DFT results

Within r2SCAN meta-GGA, MoLiKO4 in P63 is found to have a Bader charge of O of -1.12 e.